Simulation summary

According to r2SCAN+rVV10, the (10-12) facet of BaAgP [P6_3/mmc] (AgP termination above 2 Ba) has a surface energy of 0.81 J/m². According to DFT-r2SCAN, the (0 1 0) facet of YMg5Rh [Cmcm] (a half-occupied layer of Mg termination above 2 Mg and Y) has a surface energy of 0.93 J/m². At the DFT-r2SCAN level, the (01-12) surface of Mg2Ni3Rh [R-3m] (ending in half a plane of Ni over Mg) shows a surface energy of 1.79 J/m². At the r2SCAN+rVV10 level, the (0 1 0) facet of Sr2YGaTe5 [Cmc2_1] (YTe termination above Te) shows a surface energy of 0.51 J/m². According to DFT-r2SCAN, the (1 0 1) facet of Ca2ZnN2 [I4/mmm] (Ca termination above N) has a surface energy of 1.26 J/m². At the r2SCAN+rVV10 level, the (1 1 0) facet of defect chalcopyrite zinc aluminum telluride (a half-occupied layer of AlTe2 termination above Te) shows a surface energy of 0.64 J/m². According to DFT-r2SCAN, the (1 0 -1) facet of Sc6PTe3Se2 [C2/m] (Sc termination above 2 Sc) has a surface energy of 0.55 J/m². At the r2SCAN+U level, the (1 1 -1) facet of AgNi(CO3)2 [C2/c] (2 O termination above C) shows a surface energy of 0.38 J/m².